Within r²SCAN, a Zn atom (bonded to 4 O; 3.51 Å from the defect) at an O vacancy (charge +2; the missing O was bonded to 1 Ga and 2 Zn; nearest metals Zn at 2.2 Å, Ga at 2.5 Å, Zn at 2.8 Å, Ga at 3.1 Å and Ga at 3.5 Å) in amorphous InGaZnO$_4$ (a-InGaZnO$_4$) (remark: not checked against measurements; a learned potential made the glass; without the cell's charged background, about 0.2 eV higher per unit of positive charge; with the core hole its sign may differ) is found to have an initial-state chemical shift of the Zn 1s binding energy from its mean in the defect-free film of 0.42 eV and an initial-state Zn 1s core-level binding energy shift relative to the same atom in the defect-free structure of 0.53 eV.